DFT results

## a free-standing (101) film of 8 cation layers cut from polar orthorhombic (Pca21) Hf0.5Zr0.5O2, polar axis c, Hf and Zr in alternate planes, with 1 × (3 O replaced by 2 N) on each face per 37 Å² cell, faces named by its polarization as cut
HSE06 on r²SCAN+rVV10 geometries results
remark: not checked against measurements
bulk energy difference ΔE, parent phase minus monoclinic (P21/c) phase: 66.5 meV per cation

## freestanding HfO₂ membrane with (110) faces and 2 cation layers, derived from the tetragonal P42/nmc polymorph, indexed on a 3.6 × 3.6 × 5.2 Å cell, in-plane lattice relaxed, with areas as cut, bare
HSE06 on r²SCAN+rVV10 geometries results
remark: not checked against measurements
bulk energy difference ΔE, parent phase minus monoclinic (P21/c) phase: 154.7 meV per cation

## cubic-derived (Fm-3m) ZrO₂ (111) film with 5 layers of metal ions and vacuum on both sides, with 2 × (O replaced by 2 F) on each face per 45 Å² cell
r²SCAN on r²SCAN+rVV10 geometries results
remark: not checked against measurements
bulk energy difference ΔE, parent phase minus monoclinic (P21/c) phase: 167.6 meV per cation